First-principles data

According to r2SCAN meta-GGA, LiGaTiS4 in I-4 has a magnetic moment of 0.00 μB/atom.